Computed values

Within HSE06, SrNbNO2(100) (space group I4cm, No. 108) (8.3 Å film) is found to have an average distance from each atom to its closest neighbor of 2.006 Å, a slab thickness d between the centres of the outermost atoms of 7.475 Å and a separation of the closest pair of atoms of 1.804 Å.